First-principles data

| formula | symmetry | case | theory | result |
|---|---|---|---|---|
| pyrochlore Bi2Sn2O7 | - | - | DFT-LDA | electron effective mass 0.38 m_e |
| intermetallic Fe7CoNi6 | P4/mmm | - | LDA (VWN) | net magnetic moment μ 1.53 μB/atom |
| ordered Ba0.5Ca0.5TiO3 | Pmm2 | - | DFT (PBE) | static k value 40.1 |
| barium iron niobium oxide Ba2FeNbO6 | P4/mmm | (001) plane strained biaxially by +0.75% | DFT (PBE) | net magnetic moment μ 0.42 μB/atom |
| AgInCr4Se8 | F-43m | -0.75% biaxial strain in the (111) plane | DFT (PBEsol) | D(E) averaged from about 0.4 eV below to about 0.4 eV above E_F 0.122 states/eV per atom; spin polarisation of the electronic states near the Fermi level 50.06 %; max. atomic spin moment m_s 2.768 Bohr magnetons; energy relative to the unstrained structure 0.956 meV atom⁻¹; ⟨σ_∥⟩ (tension positive) -0.930 GPa |
| BaSc2TiO6 | R32 | - | DFT (PBE) | E_f -3.04 eV/atom |
| Pb3Sn2Se2Te3 | I4mm | under an applied pressure of 2 GPa | PET-OMat-S (machine-learned potential) | average volume per atom 31.0 Å³/atom |
| Rb2BaV4O12 | P4/mmm | - | PBE+U | E_f -2.56 eV/atom |